Simulation summary

a search for other structures (r2SCAN, from learned potentials' guesses) predicts that AuTa5 in Cmmm has a height above the crystal of the lowest other structure that a search finds of -30 meV per atom.
a search for other structures (r2SCAN, from learned potentials' guesses) gives Zr2Y2N3 in C2/m a height above the crystal of the lowest other structure that a search finds of 10 meV per atom.
a search for other structures (r2SCAN+D4, from learned potentials' guesses) gives SiSe in Cmc21 a height above the crystal of the lowest other structure that a search finds of 17 meV per atom.